DFT results

[HSE06 on r²SCAN+rVV10 geometries] niobium-doped 2H-MoTe₂ (P63/mmc) at a doping concentration of 1.6×10²¹ cm⁻³ (12.5% of Mo sites), periodically doped bulk layered solid, neutral dopants, cell held at the pristine r2SCAN+rVV10 size and shape, no spin-orbit interaction (remark: not checked against measurements; unreliable, as the coarse k-mesh may polarize the carriers falsely): spin splitting of the valence band edge (minority minus majority) = 0.057 eV, spin splitting of the conduction band edge (minority minus majority) = 0.026 eV
[HSE06 on r²SCAN geometries] hexagonal ZnO (P63mc) with Nb substituting for 6.25% of the Zn atoms (2.6×10²¹ cm⁻³), periodically repeated neutral dopants, lattice constants fixed at the undoped r2SCAN values, no SOC (remark: not checked against measurements; unreliable, as the coarse k-mesh may polarize the carriers falsely): spin splitting of the valence band edge (minority minus majority) = 0.023 eV, spin splitting of the conduction band edge (minority minus majority) = 0.206 eV